Calculated properties

We ran r²SCAN+SOC on electrons in the conduction band of SnAuAs in #5 (remark: The undoped crystal's own electrons and holes change the coefficient by 10 μV/K or more up to 10¹⁹ per cm³ at 300 K, up to 10²⁰ at 600 K and up to 10²⁰ at 900 K, and the second set's often at heavier doping and lower temperature too. Those values hang on the gap, and on giving electrons and holes the same relaxation time. r2SCAN usually makes a gap too narrow. HSE06 gives these bands a gap of 0.14 eV) and found that its highest power factor over relaxation time (300 K) is 21 ×10¹⁰ W/(m K² s), its highest power factor over relaxation time (600 K) is 58 ×10¹⁰ W/(m K² s) and its highest power factor over relaxation time (900 K) is 89 ×10¹⁰ W/(m K² s).